At the r2SCAN level, orthorhombic barium disilicide shows a first-shell Ba bond distance (max.) of 3.887 angstrom.